{"formula": "YMnVSi2", "sg": "I-4m2", "xc": "DFT (r2SCAN)", "remark": "doubtful", "lowest q = 0 optical phonon frequency ν_opt (minus sign if imaginary) [cm⁻¹]": 147.5}
{"formula": "Au2Cu8Ge", "sg": "C2/m", "xc": "DFT-PBEsol", "lowest q = 0 optical phonon frequency ν_opt (minus sign if imaginary) [cm⁻¹]": 52.53}
{"formula": "Y2PdAs2", "sg": "P63mc", "xc": "DFT-PBEsol", "lowest q = 0 optical phonon frequency ν_opt (minus sign if imaginary) [cm⁻¹]": 61.99}
{"formula": "Pt2AgTe3", "sg": "P-3m1", "xc": "DFT-PBEsol", "lowest q = 0 optical phonon frequency ν_opt (minus sign if imaginary) [cm⁻¹]": 51.00}
{"formula": "Sc2Mn2Ga2C", "sg": "C2/m", "xc": "MACE-MPA-0 (machine-learned potential)", "lowest q = 0 optical phonon frequency ν_opt (minus sign if imaginary) [cm⁻¹]": 98.24}
{"formula": "CoPdSb2", "sg": "P-3m1", "xc": "DFT-PBEsol", "lowest q = 0 optical phonon frequency ν_opt (minus sign if imaginary) [cm⁻¹]": 105.7}
{"formula": "SrIrCuZn", "sg": "R3m", "xc": "PET-MAD-S 1.6 (machine-learned potential)", "lowest q = 0 optical phonon frequency ν_opt (minus sign if imaginary) [cm⁻¹]": 64.65}
{"formula": "Fe2CoB2", "sg": "P4/mbm", "xc": "DFT (r2SCAN)", "remark": "doubtful", "lowest q = 0 optical phonon frequency ν_opt (minus sign if imaginary) [cm⁻¹]": 182.2}
{"formula": "Ag8Sb", "sg": "I4/mmm", "xc": "DFT-PBEsol", "lowest q = 0 optical phonon frequency ν_opt (minus sign if imaginary) [cm⁻¹]": 77.24}
{"formula": "ScZn2Ga2", "sg": "I4/mmm", "xc": "MACE-MPA-0 (machine-learned potential)", "lowest q = 0 optical phonon frequency ν_opt (minus sign if imaginary) [cm⁻¹]": 64.35}
{"formula": "Mg2Zn3S3Te2", "sg": "R3m", "xc": "DFT-PBEsol", "lowest q = 0 optical phonon frequency ν_opt (minus sign if imaginary) [cm⁻¹]": 27.34}
{"formula": "Mn3Co", "sg": "I4/mmm", "xc": "MACE-MPA-0 (machine-learned potential)", "lowest q = 0 optical phonon frequency ν_opt (minus sign if imaginary) [cm⁻¹]": 105.8}
{"formula": "Mn5Ga6", "sg": "Immm", "xc": "SevenNet-l3i5 (machine-learned potential)", "lowest q = 0 optical phonon frequency ν_opt (minus sign if imaginary) [cm⁻¹]": 75.62}
{"formula": "BeOsSi", "sg": "I4mm", "xc": "PET-OMat-S+D3(BJ) (machine-learned potential)", "lowest q = 0 optical phonon frequency ν_opt (minus sign if imaginary) [cm⁻¹]": 292.5}
{"formula": "Mo5Ir4Ni", "sg": "P4/mmm", "xc": "DFT-PBEsol", "lowest q = 0 optical phonon frequency ν_opt (minus sign if imaginary) [cm⁻¹]": 58.29}
{"formula": "TiRuCoAl", "sg": "F-43m", "xc": "DFT-PBEsol", "lowest q = 0 optical phonon frequency ν_opt (minus sign if imaginary) [cm⁻¹]": 248.0}
{"formula": "BaAgSi", "sg": "Immm", "xc": "PET-OMat-S (machine-learned potential)", "lowest q = 0 optical phonon frequency ν_opt (minus sign if imaginary) [cm⁻¹]": 53.92}
{"formula": "SrB2C2", "sg": "P4/mbm", "xc": "DFT-PBEsol", "lowest q = 0 optical phonon frequency ν_opt (minus sign if imaginary) [cm⁻¹]": 125.8}
{"formula": "ordered Zr0.75Ti0.25Se2", "sg": "R-3m", "xc": "rVV10", "lowest q = 0 optical phonon frequency ν_opt (minus sign if imaginary) [cm⁻¹]": -67.55}
{"formula": "Ni3B", "sg": "Cmcm", "xc": "DFT-PBEsol", "lowest q = 0 optical phonon frequency ν_opt (minus sign if imaginary) [cm⁻¹]": 123.8}
{"formula": "YInSnBr6", "sg": "P312", "xc": "DFT-PBEsol", "lowest q = 0 optical phonon frequency ν_opt (minus sign if imaginary) [cm⁻¹]": 10.07}
{"formula": "LaY4As5", "sg": "C2/m", "xc": "MACE-MPA-0 (machine-learned potential)", "lowest q = 0 optical phonon frequency ν_opt (minus sign if imaginary) [cm⁻¹]": 82.11}
{"formula": "MgHf5N6", "sg": "C2/m", "xc": "DFT-PBEsol", "lowest q = 0 optical phonon frequency ν_opt (minus sign if imaginary) [cm⁻¹]": 126.6}
{"formula": "Mg2B", "sg": "P-3m1", "xc": "PET-MAD-S 1.6 (machine-learned potential)", "lowest q = 0 optical phonon frequency ν_opt (minus sign if imaginary) [cm⁻¹]": 69.06}
{"formula": "CoNi2Cu", "sg": "I4/mmm", "xc": "SevenNet-l3i5 (machine-learned potential)", "lowest q = 0 optical phonon frequency ν_opt (minus sign if imaginary) [cm⁻¹]": 182.6}
{"formula": "Ti2GeO6", "sg": "C2/c", "xc": "DFT-PBEsol", "lowest q = 0 optical phonon frequency ν_opt (minus sign if imaginary) [cm⁻¹]": 14.86}
{"formula": "Nb8Co", "sg": "I4/mmm", "xc": "PET-OMat-S (machine-learned potential)", "lowest q = 0 optical phonon frequency ν_opt (minus sign if imaginary) [cm⁻¹]": 103.8}
{"formula": "CaAlSi", "sg": "I41md", "xc": "DFT (r2SCAN)", "lowest q = 0 optical phonon frequency ν_opt (minus sign if imaginary) [cm⁻¹]": 134.7}
{"formula": "InAl2P2Sb", "sg": "Imm2", "xc": "DFT-PBEsol", "lowest q = 0 optical phonon frequency ν_opt (minus sign if imaginary) [cm⁻¹]": 56.07}
{"formula": "In3GaN2As2", "sg": "Cm", "xc": "DFT-PBEsol", "lowest q = 0 optical phonon frequency ν_opt (minus sign if imaginary) [cm⁻¹]": 42.89}
{"formula": "HfTa2NbN4", "sg": "P3m1", "xc": "DFT-PBEsol", "lowest q = 0 optical phonon frequency ν_opt (minus sign if imaginary) [cm⁻¹]": 85.78}
{"formula": "MgCoAs", "sg": "Pnma", "xc": "DFT-PBEsol", "lowest q = 0 optical phonon frequency ν_opt (minus sign if imaginary) [cm⁻¹]": 97.44}